With transition-state theory on HSE06-D3(BJ)//r2SCAN+rVV10, we obtain for the reaction H2Se(g) → SeH* + H* (dissociative adsorption) at two neighbouring rebonded atoms at a step's foot (bare Si and bare Si) on otherwise H-saturated Si(001)(2×1) containing rebonded SB steps (in-plane supercell area 4.73 nm²) (remark: r2SCAN+rVV10 missed its lab check on barriers) a log10 of the rate constant in s⁻¹ from the adsorbed state at 1000 °C of 11.6.